Simulation summary

bare Si(100) slab with p(2×2) dimer buckling, surface Si atom (bonded to 3 Si, and to C of the adsorbate; 0.2 Å below the adsorbate-free surface's top heavy atom) beside reacted AlMeCl2 (split into AlCl2 (on Si) and CH3 (on Si)), 0.85 nm⁻² coverage
functional: r2SCAN ΔSCF on r2SCAN+rVV10 geometries
remark: its lab check passed, but had no case like this; other products may be lower
core-level Si 2p3/2 binding energy (from the vacuum level of the adsorbate-free surface, calibrated to one measured line): 104.47 eV
core-level Si 2p3/2 binding-energy shift (relative to the substrate's own line): 0.23 eV
initial-state part of the Si 2p3/2 shift (relative to the substrate's own line): 0.00 eV
final-state (screening) part of the Si 2p3/2 shift (relative to the substrate's own line): 0.23 eV